Computed values

Sn<sub>3</sub>TiSi<sub>4</sub>S<sub>16</sub> [I-4m2, #119]; PET-MAD-S 1.6+D3(BJ) (machine-learned potential) (remark: doubtful: the cell and its end members may not have kept one structure); mixing enthalpy with respect to P-4m2 SnSiS<sub>4</sub> and P-4m2 TiSiS<sub>4</sub>: -2.173 meV per atom